DFT results

Crystal, Space group, Case, Theory, Theoretical maximum gap around the Fermi energy [eV], Theoretical gap between the highest occupied and lowest unoccupied levels [eV], observed
boron subphosphide, "R-3m, #166", "neutral B vacancy (next to 6 B), 28-atom cell", AM05, 0.740, 0.000, "undoped B6P (rhombohedral, R-3m): band gap 3.4 eV (298 K, indirect)"